Compound; System; Functional; Remark; Lattice constant a [Å]; Lattice constant b [Å]; Lattice constant c [Å]; Volume per formula unit [Å³]
TiO2 in the rutile structure; (100) film clamped to the lattice of SnO2, space group Pnn2, the ideal rutile cell's axes; r²SCAN+rVV10; not checked against measurements; 4.352; 4.747; 3.201; 33.06